Calculated properties

(111)-oriented germanium in which every top surface atom carries one H atom, etch step (*Ge)GeH2(OH) + HF(g) → *GeH + GeH2F(OH)(g) (HF breaking the last Ge-Ge back bond), cell area 1.25 nm² by r²SCAN+rVV10 → zero-point energy correction to the barrier relative to the adsorbed reactant -0.15 eV, ZPE correction to ETS (referenced to the separated reactants) -0.07 eV, ΔZPE for reactant adsorption 0.08 eV, change in zero-point energy from isolated reactants to isolated products -0.01 eV
hydroxylated α-Al2O3(0001), with 15.3 bridging OH per nm², reaction O-H* + O-Zr(NEtMe)3* → (O)2Zr(NEtMe)2* + HNEtMe (later ligand exchange; following O-H* + Zr(NEtMe)4 → O-Zr(NEtMe)3* + HNEtMe; the grafted Zr is bonded to one O and two OH of the surface), cell area 1.37 nm² by r²SCAN+rVV10 → zero-point correction to the reaction barrier -0.09 eV, ZPE correction to the reaction energy, to the separated products 0.03 eV
Ta(110) with a terrace Cl coverage of 0.8 nm⁻², etch step *TaCl + *Cl → TaCl2(g) (the Ta is an adatom, and takes Cl from the terrace), 1.23 nm² supercell by r²SCAN+rVV10 → ZPE(TS) − ZPE(IS) -0.01 eV
α-cristobalite SiO2(101) with a single-silanol surface concentration of 4.9 × 10¹⁴ cm⁻², reaction O-BCl(OH)* + H2O → O-B(OH)2* + HCl (co-reactant's ligand exchange; following O-H* + BCl3 → O-BCl2* + HCl and then O-BCl2* + H2O → O-BCl(OH)* + HCl; the grafted B is bonded to one O of the surface), cell area 1.63 nm² by r²SCAN+rVV10 → ZPE correction to the activation energy relative to the adsorbed state -0.15 eV, ΔZPE‡ relative to the separated reactants -0.03 eV, zero-point correction to the adsorption energy of the unreacted molecule 0.12 eV, zero-point vibrational energy (ZPVE) correction to the energy of reaction, from separated reactants to separated products 0.00 eV
bare TiN(100), reaction W(NtBu)2(NMe2)2 → W(NtBu)2(NMe2)* + NMe2* (dissociative adsorption), 1.16 nm² cell by r²SCAN+rVV10 (remark: crowded by its periodic images) → ZPE correction to the activation barrier, relative to the adsorbed state -0.07 eV, zero-point correction to ETS, with the separated reactants as the zero of energy -0.03 eV
β-Si3N4(0001) at 6.0 Si-H/nm² plus 6.0 NH/nm², etch step (*N)2(*NH)SiH + HF(g) + NH3(g) → (*N)(*NH)SiHF + *NH + NH3(g) (HF breaking the Si-N back bond (to *N), with NH3 as the proton's relay), cell area 1.50 nm² by r²SCAN+rVV10 → zero-point energy correction to the barrier relative to the adsorbed reactant -0.02 eV, ZPE correction to ETS (referenced to the separated reactants) 0.14 eV, ΔE_ZPE (coadsorption of both molecules, before reaction) 0.15 eV, change in zero-point energy from isolated reactants to isolated products 0.12 eV
(111)-oriented silicon with H termination (1 H per surface Si), reaction Si-H* + Ta(NMe2)5 → Si-Ta(NMe2)4* + HNMe2 (ligand exchange on a hydrogen-ended surface), cell area 1.15 nm² by r²SCAN+rVV10 → ZPE correction to the activation energy relative to the adsorbed state 0.13 eV, ΔZPE‡ relative to the separated reactants 0.13 eV, zero-point correction to the adsorption energy of the unreacted molecule 0.00 eV, zero-point vibrational energy (ZPVE) correction to the energy of reaction, from separated reactants to separated products 0.07 eV
fluorinated β-Ga2O3(010) with 11.6 F/nm², ligand transfer F* + Si(CH3)3(NMe2) → NMe2* + SiF(CH3)3, which hands NMe2 to a top Ga atom (originally bonded to 3 F and 2 O), 1.37 nm² supercell by r²SCAN+rVV10 (remark: the surface is metastable, as it has a lower form) → ZPE correction to the activation energy from the adsorbed state -0.01 eV, ZPE(TS) − ZPE(separated reactants) -0.01 eV, ΔZPE of adsorption before reaction 0.01 eV, change in zero-point energy from the separated reactants to the separated products 0.01 eV
4H-SiC(0001), with one OH on each top Si atom, reaction O-H* + ZnEt2 → O-ZnEt* + C2H6 (first ligand exchange), 0.98 nm² cell by r²SCAN+rVV10 (remark: on the hexagonally stacked one of this polytype's two terraces) → ZPE correction to the activation energy relative to the adsorbed state -0.12 eV, ΔZPE‡ relative to the separated reactants -0.11 eV, zero-point correction to the adsorption energy of the unreacted molecule 0.01 eV, zero-point vibrational energy (ZPVE) correction to the energy of reaction, from separated reactants to separated products 0.01 eV
Ru(10-10) with a terrace F coverage of 4.4 nm⁻², etch step *RuO + *F → RuOF(g) (the Ru is an adatom, and takes F from the terrace), 0.92 nm² supercell by r²SCAN+rVV10 (remark: its electronic state is in doubt; r2SCAN+rVV10's magnetism here may be an artefact; the saddle may be that of another motion) → ZPE(TS) − ZPE(IS) -0.01 eV
Si0.5Ge0.5(100)-(2×1), with one Cl on each dimer atom, etch step (*Ge)2SiCl2 + Cl2(g) → (*Ge)SiCl3 + *GeCl (Cl2 breaking the Si-Ge back bond; once the site has reacted with 1 Cl2), at the Si that starts bonded to Cl at 2.03, Cl at 2.09, Ge at 2.37 and Ge at 2.43 Å, whose 2.43 Å bond breaks, 1.22 nm² cell by r²SCAN+rVV10 (remark: includes the strain of a crowded layer; one random arrangement of the alloy) → zero-point energy correction to the barrier relative to the adsorbed reactant -0.01 eV, ZPE correction to ETS (referenced to the separated reactants) 0.01 eV, ΔZPE for reactant adsorption 0.02 eV, ZPE(product) − ZPE(separated reactants) 0.04 eV